Simulation summary

N on O's site near the interface of Al2O3 on GaN(0001), 1.1 Å into the amorphous Al2O3 from interface 1, the Ga face, (0001), of GaN against Al2O3, at a site bonded to 2 Al + 1 Ga
functional: TASK
remark: one site in one model; shallow levels aren't counted
stable charge state at the VBM of GaN: 0.00 e
stable charge state at the CBM of GaN: -1 e

nitrogen vacancy with an added fluorine atom near the interface of Si3N4 deposited on the polar faces of GaN, 1.2 Å into the amorphous Si3N4 from interface 1, the Ga face, (0001), of GaN against Si3N4
functional: TASK
remark: one site in one model; shallow levels aren't counted
stable charge state at the VBM of GaN: 2 e
stable charge state at the CBM of GaN: 0.00 e